β-Si3N4(0001) surface with 6.0 NH2 and 6.0 NH groups per nm², etch step (*N)2(*NH)SiF + HF(g) + H2O(g) → (*N)(*NH)SiF2 + *NH + H2O(g) (HF breaking the Si-N back bond (to *N), with H2O as the proton's relay), 1.50 nm² cell by ωB97M-V//r²SCAN+rVV10 with a CCSD(T) cluster correction (remark: r2SCAN+rVV10 missed its lab check on barriers; a barrierless path may exist; a better way to the gas may need less; a higher saddle may lie on the way; the saddle covers only a later part of the step) → overall barrier (largest rise from any state to a later one, desorption included) 1.34 eV